First-principles data

Q: What does r²SCAN+rVV10+SOC give for orthorhombic HfTi3N (space group No. 38)?
A: The E_form is -0.8 eV/atom.

Task: estimate the PET-MAD-S 1.6+D3(BJ) (machine-learned potential) result for orthorhombic Cu2HgSiTe4 (space group No. 31).
Answer: E_form -0.1 eV/atom

Q: What does SevenNet-l3i5 (machine-learned potential) give for monoclinic ordered Zn0.5Hg0.5S0.75Se0.25 (space group No. 6)?
A: The E_form is -0.5 eV/atom.

Task: estimate the SevenNet-0 (machine-learned potential) result for RuIrCo3 (space group Imm2).
Answer: E_form 0.1 eV/atom

Q: What does rVV10 give for tetragonal PdZrAs2 (space group No. 129) (remark: doubtful: it includes the strain energy of another functional's geometry)?
A: The E_form is -0.6 eV/atom.

Task: estimate the DFT-PBEsol result for monoclinic ordered Mg0.5Hg0.5Se0.25Te0.75 (space group No. 6).
Answer: E_form -0.5 eV/atom

Task: estimate the DFT-r2SCAN result for monoclinic Ni3Al2ZnGa (space group No. 12).
Answer: E_form -0.4 eV/atom

Q: What does PET-OMAD-S (machine-learned potential) give for TaPtCu4 (space group F-43m)?
A: The E_form is -0.2 eV/atom.

Q: What does LAK give for cubic Ru3Pt5Al8 (space group No. 221)?
A: The E_form is -1.0 eV/atom.

Measurements on LaCl3 (P63/m) find a formation enthalpy of -255.91 kcal/mol (298 K, solution calorimetry).
Task: estimate the DFT-PBEsol result for hexagonal lanthanum(III) chloride.
Answer: E_form -2.5 eV/atom

Q: What does DFT-r2SCAN give for CuAgZnBr4 (space group P222)?
A: The E_form is -0.8 eV/atom.

Task: estimate the vdW-DF3-opt1 result for tetragonal Zr4Al (space group No. 87) (remark: doubtful: it includes the strain energy of another functional's geometry).
Answer: E_form -0.2 eV/atom

Q: What does rev-vdW-DF2 give for LiSrBO3 (space group P21/c) (remark: doubtful: it includes the strain energy of another functional's geometry)?
A: The E_form is -2.8 eV/atom.

Task: estimate the DFT (LDA) result for monoclinic Na3Tl2Br5 (space group No. 12) (remark: doubtful: it includes the strain energy of another functional's geometry).
Answer: E_form -1.4 eV/atom

Q: What does DFT (LDA) give for hexagonal TiPdIn (space group No. 189)?
A: The E_form is -0.5 eV/atom.

Q: What does DFT-HSE06 give for monoclinic Pt2AuZn6 (space group No. 12) (remark: doubtful: it includes the strain energy of another functional's geometry)?
A: The E_form is -0.4 eV/atom.

Task: estimate the DFT-r2SCAN result for CdHgS2 (space group P-4m2).
Answer: E_form -0.5 eV/atom

Task: estimate the DFT (LDA) result for Y3IrCu2Al3 (space group P-62m) (remark: doubtful: it includes the strain energy of another functional's geometry).
Answer: E_form -0.6 eV/atom

Task: estimate the DFT (LDA) result for Zn4STe3 (space group Cm) (remark: doubtful: it includes the strain energy of another functional's geometry).
Answer: E_form -0.5 eV/atom

Task: estimate the DFT (LDA) result for monoclinic tritin tetroxide (space group No. 14).
Answer: E_form -1.7 eV/atom

Q: What does DFT-PBEsol give for Zn4Ga6AlIn5 (space group C2/m)?
A: The E_form is 0.1 eV/atom.

Task: estimate the DFT-PBEsol result for monoclinic Ta2NbW5 (space group No. 10).
Answer: E_form -0.1 eV/atom

Q: What does DFT-PBEsol give for monoclinic CuAgHgSiS4 (space group No. 7)?
A: The E_form is -0.4 eV/atom.

Q: What does DFT-r2SCAN give for monoclinic Nb3VCu8 (space group No. 12)?
A: The E_form is 0.1 eV/atom.

Q: What does DFT-PBEsol give for perovskite YGaO3?
A: The E_form is -2.8 eV/atom.

Q: What does DFT-r2SCAN give for trigonal RbCdSbCl6 (space group No. 149)?
A: The E_form is -1.4 eV/atom.

Task: estimate the SevenNet-0 (machine-learned potential) result for triclinic BaAg2SiSTe3 (space group No. 1).
Answer: E_form -0.7 eV/atom

Task: estimate the vdW-DF3-opt2 result for Cd3Hg2Te5 (space group Imm2) (remark: doubtful: it includes the strain energy of another functional's geometry).
Answer: E_form -0.2 eV/atom

Q: What does PET-OMat-S (machine-learned potential) give for tetragonal NiBi4 (space group No. 125)?
A: The E_form is 0.1 eV/atom.

Q: What does DFT-r2SCAN give for orthorhombic ScGaAlP3 (space group No. 21)?
A: The E_form is -0.7 eV/atom.

Task: estimate the r²SCAN-L result for a 2D slab of tetragonal Ti2SiAsTe2 (space group No. 115) (1-layer slab) (remark: doubtful: it includes the strain energy of another functional's geometry).
Answer: E_form -0.6 eV/atom

Q: What does DFT-HSE06 give for Ta5Nb4Pd (space group P4/mmm) (remark: doubtful: it includes the strain energy of another functional's geometry)?
A: The E_form is -0.1 eV/atom.